Computed values

La2NiO4 [I4/mmm] (+3.6% shear deformation between [100] and [001]) was studied in BEEF-vdW (remark: not the ground state), where its theoretical band gap equals 0.00 eV. When unstrained La2NiO4 (K2NiF4 type, I4/mmm) is measured, the band gap is 4.0 eV. Within DFT-LDA, PtPdNiGa [Pmmm] is found to have a net magnetic moment μ of 0.00 Bohr magnetons per atom. Ni2CuSn [Fm-3m] ([110] axis strained uniaxially by +3%) was studied in r2SCAN+SOC, where its average DOS within approximately ±0.2 eV of the Fermi level equals 0.546 states/eV per atom, its mean Fermi speed equals 5.997 10⁵ m/s, its energy difference ΔE with respect to the unstrained lattice equals 1.970 meV atom⁻¹ and its uniaxial stress (tension positive) equals 0.943 GPa. Within r2SCAN meta-GGA, LaCe2Sn3Bi6 [C2/m] ([010] axis strained uniaxially by +3%) is found to have an a-axis lattice constant of 11.59 Å, a lattice parameter b of 7.308 Å, a lattice parameter c of 8.383 Å, a D_calc of 9.523 g/cc, an average nearest-neighbor distance of 3.366 Å and a minimum distance from La to its nearest neighbors of 3.425 Å. AgIn [P4mm] (relaxed from Cmm2) was studied in DFT (PBEsol), where its average DOS within approximately ±0.2 eV of the Fermi level equals 0.385 states/eV per atom and its total-energy difference E − E_P4mm equals -2.00 meV atom⁻¹. SnMoS4 [Cm] was studied in r2SCAN+rVV10, where its atomic volume equals 20.3 Å3/atom. Within DFT (PBEsol), Hf3PdCoAgAl3 [P-6] is found to have a theoretical band gap of 0.00 eV. Within r2SCAN meta-GGA, Mo2Si [P-31m] (-0.75% isotropic strain within the (0001) plane) is found to have an atomic volume of 17.5 Å3/atom. Na2La2SbCl5 [I4/mmm] (at 0.5 GPa) was studied in revPBE0, where its theoretical lowest direct bandgap equals 1.103 eV. HfZrMoTiO8 [P222] (+0.8% uniaxial strain along [010]) was studied in sX-LDA, where its highest spin magnetic moment among all atomic sites equals 1.777 μB. Within DFT-LDA, SiTe2 [I4/mcm] (at 1.5 GPa) is found to have an average DOS within approximately ±0.2 eV of the Fermi level of 0.457 states/eV per atom. Within DFT (PBEsol), V3WC4 [P4/mmm] is found to have an E_form of -0.37 eV per atom. SnCdGe2As4 [P1] was studied in BEEF-vdW, where its average DOS within approximately ±0.4 eV of the Fermi level equals 0.224 states/eV per atom. Ca2Hf2S3O3 [Fmm2] (fixed Ca2Ti2S3O3 cell) was studied in GAM, where its me* equals 0.57 m_e. Within r2SCAN meta-GGA, AuCuBr6 [R-3] (-2% isotropic strain within the (0001) plane) is found to have a relative change in the (0001) interplanar spacing of 1.811 %. Within HSE06 hybrid DFT, Pb3Hf2S7 [I4/mmm] is found to have a theoretical lowest direct bandgap of 2.017 eV and a hole effective mass mh* harmonically averaged over directions of 0.824 m_e. Within HISS, TaNbSi2P2 [Pm] is found to have a theoretical band gap of 0.00 eV. Cd2Zr3O8 [C2/m] (+1.5% isotropic strain within the (010) plane) was studied in DFT (PBEsol), where its me* equals 0.47 m_e. Lu2ScAlO6 [C2/m] ([010] axis strained uniaxially by -1.5%) was studied in r2SCAN meta-GGA (remark: without LO-TO splitting), where its maximum zone-center phonon frequency (no LO-TO splitting) equals 753 cm⁻¹. Within DFT-LDA, wolfram (W) [Pm-3n] (remark: doubtful: the k-mesh, or the interpolation on it, may be too coarse) is found to have an average DOS within approximately ±0.2 eV of the Fermi level of 0.367 states/eV per atom. Sn2MgO3 [Pmn21] was studied in MVS, where its threshold energy for strong absorption (10 per micrometer) equals 2.037 eV, its spectral reflectance at 589 nm equals 25.31 %, its index of refraction n for 589 nm light equals 2.903, its k (589 nm) equals 0.560, its index of refraction n for 193 nm light equals 1.642 and its k (193 nm) equals 0.853. moly disulfide (MoS2) [P-6m2] was studied in HSE06+D3, where its a-axis lattice constant equals 3.134 Å, its lattice parameter c equals 19.22 Å, its D_calc equals 4.877 g/cc, its average nearest-neighbor distance equals 2.381 Å, its minimum distance from Mo to its nearest neighbors equals 2.381 Å and its maximum first-shell bond length around molybdenum equals 2.381 Å. Experiment gives MoS2 (molybdenite, P63/mmc) a density of 5.06 g/cm³. Within r2SCAN meta-GGA, Cd4GeSiO8 [P2/m] (+2.4% isotropic strain within the (010) plane) is found to have a me* of 0.18 m_e. Y2Cu2Ge [Cmmm] was studied in SevenNet-0 (machine-learned potential), where its shear modulus (VRH average) equals 19.21 GPa, its VRH Young's modulus equals 52.72 GPa, its Hill-averaged Poisson ratio equals 0.372, its polycrystalline longitudinal sound velocity equals 3.827 km s⁻¹, its vt (polycrystal) equals 1.727 km s⁻¹ and its elastic-constant Debye temperature TD equals 215.5 K.